Calculated properties

Calculations on the (11-20) MgScAlO4 surface [R3m] (8.1 Å thick film) with DFT-LDA (remark: doubtful: it includes the strain energy of another functional's geometry) yield a surface energy per unit area of 1.5 J m⁻².
With r2SCAN meta-GGA, we obtain for a neutral O interstitial in TaMoSe4 [P-6m2] (24-atom cell) a DOS near EF (about ±0.4 eV) of 0.189 states/eV per atom.